Computed values

## Sr2Li2CoO2Se2 (space group I4/mmm)
r2SCAN results
magnetic moment: 0.26 μB per atom